DFT results

Cd3Al2SnO8 (Cm), neutral Al vacancy (site 2 of 2), 28-atom cell, from the pure elements; DFT (r2SCAN) (remark: doubtful: it includes the strain energy of another functional's geometry); formation energy: 12.16 eV